Relaxed structures from a DFT study of Mg on Si's site at the Si core of the basal 30° Shockley partial in SiC (P63mc)

They can include metastable forms and reference structures, such as a clean host or a free molecule. Learned potentials proposed many of the starting structures, and made any amorphous part.

The defect in the dipole's cell (C448MgSi447, charge +2), relaxed in r2SCAN:
896
Lattice="19.1785 -20.1684 -0.681 18.2296 20.1684 0.7312 0 0 12.3107" pbc="T T T"
C 15.4 -0.33 0.102
C 20.71 -0.315 0.057
C 25.879 -0.329 0.11
Si 11.87 0.265 0.053
Si 17.148 0.312 0.054
C 17.272 -17.957 0.163
Si 20.838 -17.333 0.177
C 20.888 -15.443 0.235
Si 19.117 -14.808 0.243
Si 19.103 -4.731 0.242
C 19.053 -2.835 0.178
C 24.421 -2.827 0.224
Si 15.492 -2.219 0.205
Si 20.814 -2.205 0.163
C 15.554 -15.432 0.263
C 19.141 -12.913 0.281
C 24.502 -12.929 0.309
Si 15.589 -12.282 0.315
Si 20.927 -12.291 0.285
C 15.593 -10.401 0.321
C 20.932 -10.399 0.301
Si 17.371 -9.77 0.3
Si 22.714 -9.769 0.324
C 17.363 -7.878 0.289
C 22.705 -7.866 0.324
Si 15.583 -7.259 0.302
Si 20.917 -7.249 0.291
C 15.564 -5.374 0.279
C 20.896 -5.356 0.257
Si 13.782 -4.754 0.316
Si 24.463 -4.716 0.296
C 13.744 -2.862 0.282
Si 10.25 -2.317 0.339
Si 26.194 -2.152 0.263
C 13.807 -12.899 0.356
C 10.258 -10.388 0.428
C 26.288 -10.408 0.383
Si 12.038 -9.769 0.374
Si 28.071 -9.777 0.446
C 12.034 -7.89 0.357
Si 10.253 -7.282 0.418
Si 26.283 -7.227 0.393
C 10.25 -5.412 0.423
C 26.275 -5.312 0.368
C 28.066 -7.861 0.468
Si 8.479 -4.783 0.495
Si 29.891 -4.715 0.524
C 8.486 -2.906 0.533
C 31.669 -5.352 0.575
C 29.931 -2.816 0.572
Si 4.998 -2.221 0.643
Si 8.667 0.247 0.59
C 3.217 -2.844 0.653
Si 31.747 -2.195 0.651
C 5.072 -0.328 0.741
C 31.877 -0.296 0.79
Si 3.325 0.312 0.764
Si 35.424 0.322 0.802
Si 30.148 0.359 0.77
C 3.425 2.202 0.86
Si 7.051 2.785 0.932
Si 33.75 2.851 0.926
C 8.848 2.114 0.988
C 30.215 2.246 0.981
C 7.091 4.683 0.991
Si 5.305 5.335 0.956
Si 32.026 5.386 1.049
Si 7.113 7.854 1.037
Si 28.496 2.975 1.097
Si 10.699 5.293 1.121
C 10.691 7.209 1.121
C 28.494 4.831 1.178
C 26.709 7.304 1.243
Si 12.473 7.85 1.205
Si 28.488 7.913 1.175
C 12.465 9.752 1.211
Si 24.925 10.405 1.232
C 24.928 12.283 1.224
Si 12.472 12.917 1.235
C 12.499 4.683 1.262
C 23.177 4.761 1.346
Si 16.076 5.35 1.336
Si 26.711 5.433 1.252
C 16.053 7.246 1.287
C 21.382 7.269 1.321
Si 17.827 7.878 1.31
Si 23.149 7.907 1.295
C 17.817 9.767 1.293
C 23.148 9.782 1.272
Si 14.248 10.387 1.257
Si 19.595 10.402 1.294
C 14.252 12.291 1.272
C 19.602 12.294 1.297
Si 17.826 12.916 1.301
Si 23.157 12.912 1.269
C 17.85 14.806 1.326
C 23.173 14.793 1.297
Si 16.08 15.437 1.319
Si 21.409 15.432 1.329
C 14.344 2.189 1.435
C 24.987 2.268 1.356
Si 12.525 2.785 1.36
Si 17.916 2.839 1.449
Si 23.211 2.88 1.408
C 17.867 4.727 1.373
Si 21.397 5.381 1.362
C 16.127 17.335 1.37
Si 17.922 17.963 1.395
Si 25.041 0.382 1.528
C 19.708 2.216 1.46
C 17.999 19.859 1.47
C 18.064 -0.322 1.603
C 23.334 -0.297 1.626
Si 14.454 0.299 1.614
Si 19.806 0.322 1.577
C 19.931 -17.959 1.7
Si 18.172 -17.327 1.713
C 16.396 -2.846 1.744
C 21.728 -2.826 1.725
Si 18.15 -2.211 1.706
Si 23.494 -2.193 1.728
C 12.666 -0.351 1.702
C 18.217 -15.439 1.775
Si 16.453 -14.8 1.803
Si 21.795 -14.816 1.785
C 16.472 -12.911 1.843
C 21.819 -12.917 1.821
Si 18.255 -12.288 1.825
Si 23.607 -12.298 1.846
C 18.26 -10.401 1.837
Si 20.04 -9.769 1.838
C 14.695 -7.879 1.849
C 20.031 -7.872 1.831
Si 18.248 -7.253 1.822
C 18.226 -5.365 1.792
C 23.578 -5.345 1.837
Si 16.441 -4.739 1.801
Si 21.778 -4.725 1.793
Si 12.829 -2.233 1.813
Si 12.928 -12.266 1.908
C 12.929 -10.394 1.903
C 23.609 -10.4 1.869
Si 14.705 -9.767 1.864
Si 25.393 -9.77 1.913
C 25.387 -7.855 1.923
Si 12.914 -7.263 1.885
Si 23.595 -7.242 1.869
C 12.895 -5.378 1.871
Si 11.114 -4.756 1.945
Si 27.18 -4.682 1.913
C 27.183 -2.746 1.853
Si 9.364 -9.769 1.976
C 9.362 -7.897 1.963
Si 7.589 -7.272 2.023
Si 28.964 -7.238 2.024
C 7.598 -5.399 2.044
C 28.968 -5.327 2.034
C 11.068 -2.831 1.953
Si 5.838 -4.748 2.101
Si 32.581 -4.728 2.134
Si 7.665 -2.258 2.114
Si 29.013 -2.19 2.082
C 5.875 -2.856 2.157
C 32.628 -2.826 2.187
Si 2.348 -2.208 2.202
Si 34.433 -2.203 2.234
C 7.827 -0.367 2.192
C 2.417 -0.314 2.279
C 29.152 -0.272 2.274
C 34.521 -0.306 2.329
Si 0.667 0.319 2.294
Si 6.026 0.287 2.27
Si 32.776 0.335 2.338
C 6.126 2.174 2.437
Si 4.346 2.819 2.418
C 32.851 2.222 2.459
Si 31.112 2.877 2.513
C 4.395 4.712 2.478
Si 27.576 0.539 2.609
Si 9.782 2.725 2.619
C 9.793 4.644 2.624
C 31.13 4.756 2.594
Si 8.002 5.306 2.555
C 8.009 7.218 2.581
Si 9.793 7.844 2.65
C 27.595 2.339 2.685
Si 29.379 5.433 2.686
C 29.379 7.301 2.707
C 9.787 9.752 2.675
Si 11.57 10.387 2.74
C 25.826 4.797 2.818
Si 13.396 5.328 2.803
C 13.376 7.23 2.76
C 24.043 7.287 2.833
Si 15.154 7.865 2.813
Si 25.816 7.912 2.785
C 15.144 9.76 2.804
C 20.485 9.773 2.834
C 25.815 9.78 2.763
Si 16.925 10.395 2.828
Si 22.26 10.408 2.814
C 11.568 12.298 2.761
C 16.93 12.292 2.836
C 22.266 12.293 2.811
Si 15.152 12.913 2.82
Si 20.494 12.917 2.836
C 15.175 14.808 2.844
C 11.609 2.135 2.902
Si 25.824 2.94 2.851
C 15.193 4.713 2.876
C 20.527 4.738 2.915
Si 18.742 5.364 2.905
Si 24.046 5.409 2.864
C 18.721 7.257 2.858
Si 20.491 7.89 2.855
C 20.514 14.803 2.862
Si 18.748 15.436 2.874
C 18.791 17.331 2.926
C 17.041 2.206 2.997
C 22.357 2.233 2.975
Si 15.239 2.824 2.963
Si 20.57 2.853 2.985
C 15.408 -0.334 3.148
C 20.704 -0.312 3.148
Si 17.151 0.311 3.114
Si 22.437 0.342 3.118
C 17.271 -17.956 3.241
Si 20.813 -2.203 3.244
C 26.059 -0.266 3.16
Si 20.84 -17.333 3.253
C 15.556 -15.432 3.341
C 20.889 -15.443 3.312
Si 19.119 -14.807 3.32
C 20.896 -5.355 3.338
Si 19.102 -4.731 3.322
C 13.745 -2.866 3.339
C 19.053 -2.834 3.26
C 24.443 -2.797 3.299
Si 15.492 -2.222 3.27
Si 26.227 -2.173 3.337
Si 11.794 0.255 3.302
C 13.809 -12.901 3.433
C 19.142 -12.913 3.358
C 24.5 -12.926 3.387
Si 15.59 -12.282 3.391
Si 20.928 -12.291 3.362
C 15.593 -10.401 3.396
C 20.932 -10.399 3.379
Si 12.037 -9.769 3.45
Si 17.371 -9.77 3.377
Si 22.714 -9.769 3.403
C 12.033 -7.891 3.434
C 17.363 -7.878 3.365
C 22.705 -7.866 3.403
Si 15.583 -7.259 3.379
Si 20.917 -7.248 3.37
C 15.564 -5.375 3.354
C 26.277 -5.312 3.447
Si 13.783 -4.756 3.389
Si 24.471 -4.708 3.372
C 10.257 -10.388 3.507
C 26.288 -10.408 3.461
Si 28.071 -9.778 3.524
C 28.066 -7.862 3.547
Si 10.253 -7.283 3.486
Si 26.282 -7.229 3.471
C 10.248 -5.414 3.493
Si 8.476 -4.788 3.584
Si 29.888 -4.711 3.595
C 8.475 -2.916 3.644
C 29.92 -2.793 3.636
Si 10.23 -2.315 3.599
C 31.666 -5.348 3.652
C 3.219 -2.844 3.725
Si 5 -2.221 3.712
Si 31.744 -2.198 3.722
C 5.082 -0.327 3.784
C 31.838 -0.295 3.849
Si 3.331 0.312 3.82
Si 8.595 0.262 3.839
Si 35.425 0.323 3.88
Si 30.121 0.383 3.879
C 3.428 2.201 3.935
Si 7.037 2.801 4.017
Si 33.751 2.853 4.002
Si 5.301 5.34 4.035
C 8.813 2.138 4.084
C 30.209 2.25 4.059
C 7.083 4.693 4.07
Si 32.028 5.384 4.125
Si 7.112 7.854 4.115
C 10.22 -0.506 4.162
Si 28.5 2.949 4.2
C 28.479 4.797 4.238
Si 10.701 5.294 4.196
C 10.692 7.209 4.197
C 12.505 4.687 4.333
Si 26.706 5.427 4.331
C 26.71 7.296 4.319
Si 12.473 7.849 4.282
Si 28.487 7.914 4.252
C 12.465 9.752 4.289
C 23.149 9.779 4.349
Si 14.248 10.388 4.335
Si 24.925 10.405 4.309
C 14.251 12.292 4.35
C 24.929 12.284 4.301
Si 12.471 12.918 4.312
Si 23.158 12.912 4.345
C 24.997 2.27 4.438
Si 12.538 2.795 4.432
C 23.183 4.759 4.424
Si 16.075 5.349 4.415
Si 21.399 5.381 4.439
C 16.052 7.246 4.365
C 21.385 7.268 4.398
Si 17.826 7.878 4.388
Si 23.152 7.903 4.373
C 17.817 9.767 4.371
Si 19.595 10.402 4.372
C 19.602 12.294 4.375
Si 17.826 12.915 4.379
C 17.85 14.806 4.404
C 23.173 14.794 4.37
Si 16.08 15.436 4.397
Si 21.41 15.433 4.404
C 16.128 17.334 4.448
C 14.36 2.191 4.507
C 19.706 2.216 4.539
Si 17.913 2.837 4.528
Si 23.208 2.881 4.488
C 17.866 4.726 4.451
Si 17.923 17.963 4.473
Si 25.089 0.401 4.612
C 18 19.859 4.551
C 18.047 -0.32 4.685
C 23.384 -0.296 4.682
Si 14.538 0.298 4.677
Si 19.797 0.322 4.659
C 19.936 -17.96 4.777
Si 18.175 -17.326 4.789
C 16.386 -2.842 4.824
C 21.74 -2.82 4.801
Si 18.143 -2.209 4.785
Si 23.508 -2.192 4.807
C 12.85 -0.366 4.759
C 18.219 -15.438 4.852
Si 16.455 -14.798 4.88
Si 21.792 -14.812 4.864
C 16.473 -12.909 4.92
C 21.818 -12.915 4.899
Si 18.256 -12.287 4.903
Si 23.607 -12.298 4.924
C 18.26 -10.4 4.915
C 23.61 -10.4 4.947
Si 14.708 -9.774 4.941
Si 20.039 -9.769 4.916
C 14.705 -7.893 4.926
C 20.03 -7.872 4.909
Si 18.246 -7.252 4.9
Si 23.596 -7.239 4.946
C 12.928 -5.417 4.948
C 18.223 -5.363 4.87
C 23.582 -5.337 4.912
Si 16.436 -4.737 4.88
Si 21.781 -4.722 4.87
C 27.19 -2.744 4.933
Si 12.875 -2.26 4.888
Si 12.927 -12.27 4.983
C 12.927 -10.396 4.98
Si 25.393 -9.77 4.991
C 9.364 -7.888 5.041
C 25.387 -7.855 5.001
Si 12.93 -7.283 4.962
Si 11.154 -4.836 5.02
Si 27.183 -4.686 4.993
C 11.168 -3.007 5.022
Si 9.365 -9.764 5.054
Si 7.587 -7.274 5.102
Si 28.965 -7.238 5.1
C 7.59 -5.404 5.124
C 28.971 -5.323 5.11
Si 5.828 -4.754 5.18
Si 32.58 -4.727 5.211
C 5.843 -2.869 5.236
Si 7.602 -2.25 5.196
Si 29.019 -2.19 5.168
C 32.623 -2.824 5.26
Si 2.356 -2.209 5.279
Si 34.431 -2.204 5.309
C 7.615 -0.358 5.292
C 2.439 -0.313 5.354
C 29.159 -0.272 5.368
C 34.51 -0.305 5.398
Si 0.68 0.318 5.369
Si 5.929 0.303 5.361
Si 32.764 0.337 5.41
C 6.101 2.188 5.518
C 32.848 2.222 5.532
Si 4.335 2.83 5.498
Si 31.115 2.881 5.6
C 4.389 4.719 5.556
Si 8.004 5.306 5.632
Si 9.8 2.738 5.687
C 9.798 4.651 5.701
C 31.127 4.756 5.669
C 8.009 7.219 5.659
Si 9.794 7.843 5.727
Si 27.616 0.539 5.792
C 27.601 2.335 5.778
Si 29.374 5.418 5.76
C 13.375 7.228 5.839
C 29.375 7.288 5.778
C 9.788 9.751 5.753
C 25.816 9.78 5.84
Si 11.57 10.386 5.817
C 11.568 12.299 5.838
C 10.245 -0.515 5.901
Si 25.827 2.942 5.944
C 25.828 4.794 5.899
Si 13.393 5.324 5.884
Si 24.047 5.408 5.945
C 18.722 7.257 5.935
C 24.045 7.285 5.911
Si 15.153 7.865 5.89
Si 20.492 7.889 5.933
Si 25.817 7.911 5.864
C 15.143 9.759 5.882
C 20.486 9.773 5.911
Si 16.924 10.395 5.905
Si 22.261 10.407 5.891
C 16.929 12.292 5.914
C 22.268 12.294 5.889
Si 15.151 12.913 5.897
Si 20.495 12.917 5.914
C 15.174 14.809 5.921
C 20.517 14.804 5.939
C 11.639 2.154 5.961
Si 15.235 2.823 6.044
C 15.191 4.713 5.957
C 20.53 4.737 5.991
Si 18.744 5.364 5.982
Si 18.75 15.436 5.952
C 18.797 17.331 6.002
C 17.038 2.207 6.079
C 22.365 2.231 6.051
Si 20.573 2.852 6.062
C 20.724 -0.311 6.215
C 26.069 -0.263 6.237
Si 11.869 0.265 6.209
Si 17.146 0.313 6.211
Si 22.465 0.342 6.19
C 17.272 -17.955 6.314
Si 20.838 -17.332 6.332
C 19.058 -2.833 6.334
Si 20.82 -2.202 6.32
C 15.398 -0.33 6.258
C 15.556 -15.43 6.415
C 20.888 -15.442 6.39
Si 19.118 -14.807 6.398
C 19.142 -12.913 6.436
Si 20.928 -12.291 6.44
C 17.362 -7.878 6.444
Si 20.918 -7.247 6.447
C 15.563 -5.374 6.434
C 20.898 -5.353 6.414
Si 19.104 -4.73 6.398
C 13.744 -2.862 6.438
C 24.449 -2.795 6.379
Si 15.492 -2.218 6.36
Si 26.232 -2.177 6.423
C 13.809 -12.899 6.508
C 24.502 -12.929 6.464
Si 15.59 -12.282 6.469
C 15.593 -10.401 6.476
C 20.933 -10.399 6.457
C 26.288 -10.408 6.538
Si 12.037 -9.769 6.529
Si 17.371 -9.77 6.455
Si 22.714 -9.768 6.48
C 12.033 -7.891 6.512
C 22.706 -7.863 6.48
Si 15.582 -7.259 6.457
Si 26.283 -7.229 6.55
C 26.279 -5.31 6.525
Si 13.782 -4.754 6.472
Si 24.474 -4.707 6.452
Si 10.25 -2.317 6.494
C 10.257 -10.389 6.581
Si 28.071 -9.778 6.601
C 28.066 -7.861 6.623
Si 10.253 -7.282 6.574
C 10.249 -5.412 6.578
C 31.667 -5.348 6.729
Si 8.479 -4.783 6.65
Si 29.89 -4.713 6.675
C 8.486 -2.906 6.689
C 29.924 -2.795 6.713
Si 8.667 0.247 6.745
C 3.218 -2.844 6.809
Si 4.998 -2.221 6.798
Si 31.748 -2.199 6.802
C 5.073 -0.328 6.896
C 31.85 -0.296 6.925
Si 3.326 0.312 6.919
Si 35.429 0.324 6.949
Si 30.14 0.385 6.98
C 3.425 2.202 7.016
C 8.848 2.114 7.143
C 30.214 2.252 7.141
Si 7.051 2.785 7.088
Si 33.752 2.855 7.079
C 7.091 4.683 7.146
Si 5.305 5.335 7.112
Si 32.028 5.387 7.204
Si 7.113 7.854 7.192
Si 28.506 2.952 7.304
C 28.481 4.8 7.317
Si 10.699 5.293 7.277
C 10.691 7.209 7.277
Si 28.487 7.913 7.327
C 12.499 4.683 7.417
Si 26.707 5.425 7.417
C 16.053 7.246 7.442
C 26.71 7.295 7.398
Si 12.473 7.85 7.36
C 12.465 9.752 7.366
C 17.817 9.767 7.448
C 23.149 9.778 7.426
Si 14.248 10.388 7.413
Si 19.595 10.402 7.45
Si 24.925 10.404 7.387
C 14.251 12.292 7.427
C 24.928 12.282 7.379
Si 12.471 12.917 7.39
Si 23.157 12.912 7.424
C 25.002 2.268 7.52
Si 12.525 2.785 7.516
C 17.867 4.727 7.528
C 23.184 4.757 7.503
Si 16.076 5.35 7.492
Si 21.399 5.38 7.518
C 21.385 7.267 7.476
Si 17.827 7.878 7.465
Si 23.152 7.902 7.452
C 19.602 12.294 7.452
Si 17.827 12.915 7.457
C 17.85 14.806 7.481
C 23.173 14.793 7.452
Si 16.081 15.437 7.473
Si 21.409 15.432 7.484
C 16.129 17.334 7.522
Si 17.924 17.963 7.548
C 14.343 2.19 7.59
C 19.71 2.216 7.615
Si 17.916 2.839 7.604
Si 23.211 2.879 7.571
C 18.003 19.859 7.62
Si 19.81 0.323 7.73
Si 25.104 0.4 7.715
C 18.066 -0.321 7.756
C 23.394 -0.295 7.76
Si 14.453 0.299 7.769
C 19.931 -17.959 7.854
Si 18.173 -17.326 7.867
C 18.216 -15.438 7.929
Si 21.795 -14.816 7.941
C 18.226 -5.364 7.946
Si 21.782 -4.721 7.948
C 16.397 -2.845 7.899
C 21.742 -2.819 7.879
Si 18.151 -2.21 7.86
Si 23.512 -2.191 7.89
C 12.665 -0.351 7.857
Si 16.453 -14.8 7.959
C 16.472 -12.91 7.998
C 21.819 -12.917 7.976
Si 18.255 -12.288 7.981
Si 23.608 -12.298 8.001
C 18.26 -10.401 7.992
C 23.61 -10.4 8.024
Si 14.704 -9.767 8.019
Si 20.039 -9.769 7.993
C 14.695 -7.879 8.004
C 20.031 -7.872 7.986
Si 12.914 -7.263 8.04
Si 18.247 -7.253 7.977
Si 23.597 -7.239 8.023
C 12.895 -5.378 8.026
C 23.584 -5.336 7.99
Si 16.441 -4.738 7.956
C 27.193 -2.743 8.013
Si 12.829 -2.233 7.969
Si 12.928 -12.266 8.059
C 12.929 -10.394 8.058
Si 9.364 -9.77 8.131
Si 25.393 -9.769 8.069
C 9.362 -7.897 8.118
C 25.388 -7.853 8.079
Si 11.114 -4.756 8.101
Si 27.185 -4.685 8.074
C 11.068 -2.831 8.108
Si 7.589 -7.273 8.178
Si 28.965 -7.238 8.178
C 7.597 -5.399 8.2
C 28.972 -5.326 8.186
Si 5.838 -4.748 8.257
Si 32.582 -4.728 8.289
C 5.875 -2.855 8.312
C 32.631 -2.825 8.336
Si 7.665 -2.258 8.27
Si 29.025 -2.192 8.251
C 7.827 -0.367 8.348
Si 2.348 -2.208 8.357
Si 34.436 -2.202 8.384
C 2.417 -0.314 8.433
C 29.169 -0.277 8.44
Si 0.668 0.319 8.448
Si 6.026 0.286 8.426
C 34.532 -0.305 8.467
Si 32.793 0.341 8.481
C 6.125 2.174 8.593
C 32.855 2.227 8.606
Si 4.346 2.818 8.574
C 4.395 4.712 8.634
Si 31.118 2.885 8.688
C 31.131 4.762 8.744
Si 8.002 5.306 8.71
C 8.009 7.219 8.736
Si 9.782 2.725 8.774
C 9.793 4.644 8.779
Si 29.38 5.434 8.837
C 29.379 7.301 8.849
Si 9.794 7.844 8.805
C 9.787 9.752 8.83
Si 27.651 0.543 8.942
C 27.607 2.339 8.864
C 13.376 7.23 8.915
Si 25.816 7.912 8.943
C 25.815 9.78 8.917
Si 11.57 10.386 8.895
C 11.569 12.298 8.916
Si 25.83 2.933 9.038
C 15.193 4.713 9.031
C 25.828 4.791 8.98
Si 13.396 5.328 8.958
Si 24.048 5.406 9.026
C 18.722 7.256 9.012
C 24.044 7.285 8.99
Si 15.154 7.865 8.968
Si 20.491 7.889 9.011
C 15.144 9.759 8.959
C 20.485 9.773 8.988
Si 16.925 10.395 8.983
Si 22.26 10.407 8.968
C 16.93 12.292 8.991
C 22.266 12.293 8.966
Si 15.152 12.913 8.975
Si 20.494 12.917 8.991
C 15.176 14.808 8.998
C 20.514 14.803 9.017
Si 18.748 15.436 9.029
C 11.609 2.135 9.057
C 22.362 2.231 9.129
Si 15.239 2.824 9.118
Si 20.573 2.851 9.14
C 20.529 4.737 9.069
Si 18.743 5.364 9.059
C 18.791 17.331 9.08
C 17.041 2.206 9.151
C 15.408 -0.334 9.302
C 20.715 -0.312 9.288
C 26.08 -0.26 9.334
Si 17.152 0.311 9.267
Si 22.456 0.339 9.268
C 17.272 -17.956 9.394
Si 20.839 -17.333 9.408
C 19.055 -2.833 9.412
Si 15.492 -2.222 9.425
Si 20.817 -2.203 9.397
C 15.554 -15.431 9.495
C 20.888 -15.443 9.468
Si 19.117 -14.808 9.476
C 19.141 -12.913 9.514
C 24.5 -12.926 9.542
Si 15.589 -12.282 9.546
Si 20.927 -12.291 9.517
C 20.932 -10.4 9.534
Si 17.371 -9.77 9.532
C 17.363 -7.878 9.52
Si 15.583 -7.259 9.534
Si 20.917 -7.248 9.524
C 15.564 -5.375 9.508
C 20.897 -5.355 9.49
Si 13.783 -4.756 9.544
Si 19.103 -4.73 9.476
Si 24.475 -4.706 9.532
C 13.745 -2.866 9.494
C 24.451 -2.794 9.46
Si 26.239 -2.171 9.512
Si 11.794 0.255 9.457
C 13.807 -12.898 9.587
C 15.593 -10.401 9.551
C 26.288 -10.408 9.616
Si 12.038 -9.769 9.605
Si 22.714 -9.769 9.557
C 12.034 -7.89 9.59
C 22.705 -7.867 9.556
Si 10.253 -7.283 9.642
Si 26.284 -7.226 9.629
C 10.248 -5.415 9.649
C 26.281 -5.308 9.605
C 10.258 -10.388 9.66
Si 28.071 -9.777 9.679
C 28.067 -7.86 9.701
Si 8.476 -4.788 9.739
C 31.671 -5.352 9.807
Si 29.894 -4.714 9.75
C 8.475 -2.916 9.799
C 29.935 -2.813 9.782
Si 10.23 -2.315 9.755
C 3.218 -2.843 9.88
Si 4.999 -2.221 9.867
Si 31.753 -2.192 9.874
C 5.082 -0.327 9.939
C 31.897 -0.29 9.975
Si 3.329 0.312 9.976
Si 8.595 0.262 9.994
Si 35.426 0.323 10.033
Si 30.182 0.373 10.071
C 3.427 2.201 10.09
C 8.813 2.137 10.239
C 30.218 2.259 10.215
Si 7.037 2.801 10.172
Si 33.752 2.852 10.159
C 7.083 4.693 10.225
Si 5.301 5.34 10.19
C 10.22 -0.506 10.318
Si 32.026 5.387 10.283
Si 7.112 7.854 10.27
Si 28.495 2.975 10.41
C 28.494 4.831 10.376
Si 10.701 5.294 10.351
C 10.692 7.209 10.353
Si 12.474 7.849 10.437
Si 28.488 7.913 10.405
C 12.465 9.752 10.444
C 12.505 4.687 10.488
Si 26.711 5.432 10.495
C 16.053 7.245 10.52
C 26.709 7.303 10.474
Si 17.826 7.878 10.543
Si 23.15 7.906 10.529
C 17.817 9.767 10.526
C 23.149 9.781 10.502
Si 14.249 10.387 10.491
Si 19.595 10.402 10.527
Si 24.925 10.406 10.464
C 14.252 12.291 10.505
C 19.602 12.294 10.53
C 24.929 12.284 10.456
Si 12.473 12.917 10.468
Si 17.826 12.916 10.535
Si 23.158 12.912 10.5
C 23.173 14.794 10.525
C 24.993 2.259 10.603
Si 12.538 2.795 10.587
Si 23.216 2.876 10.649
C 17.866 4.725 10.606
C 23.18 4.758 10.58
Si 16.075 5.349 10.569
Si 21.399 5.38 10.595
C 21.383 7.268 10.553
C 17.85 14.806 10.559
Si 16.08 15.437 10.552
Si 21.409 15.433 10.559
C 16.127 17.335 10.602
Si 17.922 17.963 10.628
C 14.36 2.191 10.662
C 19.707 2.215 10.692
Si 17.913 2.837 10.682
C 18 19.859 10.704
C 18.049 -0.32 10.835
C 23.36 -0.299 10.823
Si 14.539 0.298 10.831
Si 19.8 0.321 10.807
Si 25.082 0.374 10.834
C 19.934 -17.961 10.933
Si 18.174 -17.328 10.946
Si 18.144 -2.21 10.938
C 12.85 -0.366 10.914
C 18.217 -15.439 11.007
Si 16.452 -14.8 11.037
Si 21.792 -14.812 11.019
C 18.223 -5.364 11.024
Si 16.436 -4.737 11.034
Si 21.78 -4.725 11.024
C 16.386 -2.842 10.978
C 21.733 -2.825 10.953
Si 12.875 -2.26 11.043
Si 23.5 -2.194 10.968
C 16.471 -12.91 11.076
C 21.817 -12.915 11.054
Si 12.927 -12.267 11.139
Si 18.255 -12.288 11.058
Si 23.607 -12.298 11.08
C 12.929 -10.394 11.136
C 18.26 -10.401 11.07
C 23.609 -10.4 11.102
Si 14.709 -9.773 11.097
Si 20.039 -9.769 11.071
Si 25.393 -9.77 11.146
C 14.706 -7.892 11.082
C 20.03 -7.872 11.063
Si 12.931 -7.283 11.117
Si 18.246 -7.253 11.055
Si 23.595 -7.242 11.099
C 12.929 -5.417 11.103
C 23.579 -5.346 11.063
C 27.201 -2.73 11.099
Si 9.366 -9.766 11.209
C 9.365 -7.889 11.196
C 25.387 -7.856 11.155
Si 11.154 -4.836 11.175
Si 27.187 -4.671 11.154
C 11.169 -3.007 11.178
Si 7.588 -7.274 11.257
Si 28.965 -7.235 11.256
C 7.59 -5.404 11.28
C 28.973 -5.323 11.266
Si 5.828 -4.754 11.335
Si 29.065 -2.167 11.324
Si 32.579 -4.726 11.367
C 5.842 -2.869 11.392
C 32.624 -2.823 11.417
Si 7.602 -2.25 11.351
Si 2.354 -2.208 11.435
C 7.615 -0.358 11.448
Si 34.431 -2.203 11.466
C 29.382 -0.351 11.503
C 2.436 -0.314 11.51
Si 0.676 0.318 11.526
Si 5.929 0.303 11.516
C 34.521 -0.306 11.555
Si 32.776 0.334 11.569
C 6.101 2.188 11.673
C 32.853 2.222 11.689
Si 4.335 2.83 11.654
C 4.388 4.719 11.712
Si 9.801 2.738 11.842
Si 31.115 2.88 11.758
C 31.129 4.76 11.826
Si 8.004 5.306 11.787
C 8.009 7.219 11.814
Mg 27.625 0.487 11.911
C 27.607 2.5 11.927
C 9.798 4.651 11.856
Si 29.375 5.43 11.917
C 29.377 7.3 11.933
Si 9.794 7.843 11.883
C 9.788 9.751 11.908
Si 13.394 5.324 12.039
C 13.375 7.228 11.994
Si 15.153 7.864 12.046
Si 25.814 7.914 12.019
C 15.143 9.759 12.037
C 25.816 9.784 11.996
Si 11.57 10.387 11.973
Si 22.26 10.408 12.046
C 11.569 12.298 11.994
C 22.268 12.295 12.044
C 10.245 -0.515 12.056
C 11.639 2.154 12.117
Si 25.862 2.954 12.09
C 15.191 4.713 12.112
C 20.528 4.738 12.146
C 25.808 4.821 12.055
Si 18.743 5.364 12.136
Si 24.043 5.418 12.1
C 18.721 7.257 12.09
C 24.038 7.296 12.066
Si 20.491 7.89 12.088
C 20.485 9.774 12.066
Si 16.924 10.395 12.061
C 16.93 12.292 12.069
Si 15.152 12.914 12.053
Si 20.495 12.918 12.069
C 15.174 14.809 12.076
C 20.516 14.804 12.095
Si 18.749 15.437 12.107
C 17.039 2.206 12.233
C 22.357 2.229 12.205
Si 15.236 2.823 12.199
Si 20.572 2.851 12.216
C 18.795 17.332 12.158
Si 22.448 0.337 12.343
